Simulation summary

According to r2SCAN+rVV10, Cs₃Ge₃BrCl₈ (Pmn2₁) has a D_calc of 3.48 g/cm3, an energy above the lowest-energy combination of other phases of 2 meV atom⁻¹ and an E_coh per atom of 3.32 eV/atom.